Computed values

We ran r2SCAN+rVV10 on the $\mathrm{Cd_{Sn}}^{×}$ defect in PbCdSn$_{2}$Se$_{4}$ (space group #47) (32-atom supercell, referenced to the pure elements) and found that its E$_{form}$ is -0.40 eV.
When the $\mathrm{v_{Mo}}^{×}$ defect (site 2 of 3) in a sheet of NbMo$_{3}$S$_{8}$ (36-atom supercell, referenced to the pure elements) is calculated with HSE06 (remark: doubtful: it includes the strain energy of another functional's geometry), the E$_{form}$ is 8.05 eV.
We ran HSE06 on the $\mathrm{v_{Al}}^{×}$ defect (site 2 of 3) in Rh$_{4}$PtAl$_{5}$ (space group #123) (40-atom supercell, referenced to the pure elements) (remark: doubtful: it includes the strain energy of another functional's geometry) and found that its E$_{form}$ is 2.18 eV.
When a neutral Sn interstitial in SnSi13 (space group Imm2) (28-atom cell, Si-rich) is calculated with HSE06 (remark: doubtful: it includes the strain energy of another functional's geometry), the E$_{form}$ is 3.43 eV.
We ran r2SCAN+rVV10 on the $\mathrm{v_{O}}^{×}$ defect (next to 2 Sc) in Ba$_{3}$Sc$_{2}$WO$_{9}$ (space group #164) (30-atom supercell, referenced to the pure elements) and found that its E$_{form}$ is 6.44 eV.
When the $\mathrm{v_{H}}^{×}$ defect (4-fold site) in BaCa$_{2}$Ti$_{2}$H$_{14}$ (space group #139) (38-atom supercell, referenced to the pure elements) is calculated with LDA (remark: doubtful: it includes the strain energy of another functional's geometry), the E$_{form}$ is 1.21 eV.
When a neutral Pd vacancy (site 1 of 4) in Pd7In3 (space group C2/m) (30-atom cell, Pd-rich) is calculated with MS1 (remark: doubtful: it includes the strain energy of another functional's geometry), the E$_{form}$ is 1.32 eV.
When the $\mathrm{Bi_{Rh}}^{×}$ defect in RhAu$_{2}$Bi$_{4}$ (space group #12) (28-atom supercell, referenced to the pure elements) is calculated with r2SCAN, the E$_{form}$ is 1.86 eV.
We ran optPBE-vdW on a neutral C vacancy (site 8 of 8) in W3Si5C8 (space group Pm) (64-atom cell, from the pure elements) (remark: doubtful: it includes the strain energy of another functional's geometry) and found that its E$_{form}$ is 0.99 eV.
When the $\mathrm{v_{Te}}^{×}$ defect in ScAsTe (space group #129) (24-atom supercell, referenced to the pure elements) is calculated with r2SCAN+SOC (remark: doubtful: it includes the strain energy of another functional's geometry), the E$_{form}$ is 1.45 eV.
When the $\mathrm{v_{Zn}}^{×}$ defect (next to 4 Rh and 8 Zn) in RhCu$_{2}$Zn$_{5}$ (space group #12) (32-atom supercell, referenced to the pure elements) is calculated with PBEsol, the E$_{form}$ is 0.97 eV.
We ran PBEsol on the $\mathrm{As_{i}}^{×}$ defect in Cs$_{2}$As$_{3}$ (space group #69) (30-atom cell, Cs-rich growth conditions) (remark: doubtful) and found that its E$_{form}$ is 1.76 eV.
When the $\mathrm{Cd_{Zn}}^{×}$ defect in CdZn$_{3}$S$_{3}$Te (space group #160) (32-atom supercell, referenced to the pure elements) is calculated with HSE06, the E$_{form}$ is 0.29 eV.
We ran PET-OMAD-S (machine-learned potential) on the $\mathrm{v_{Si}}^{×}$ defect (site 1 of 7) in GeSi$_{5}$ (space group #21) (48-atom cell, Si-rich growth conditions) and found that its E$_{form}$ is 3.11 eV.
We ran MACE-MPA-0 (machine-learned potential) on the $\mathrm{O_{i}}^{×}$ defect in MgHgSe$_{2}$ (space group #31) (32-atom supercell, referenced to the pure elements) and found that its E$_{form}$ is -1.00 eV.
When the $\mathrm{Te_{S}}^{×}$ defect (next to 3 Hf) in Hf$_{2}$ZrS$_{4}$Te$_{2}$ (space group #164) (36-atom supercell, referenced to the pure elements) is calculated with MACE-MPA-0 (machine-learned potential) (remark: doubtful: it includes the strain energy of another functional's geometry), the E$_{form}$ is 1.44 eV.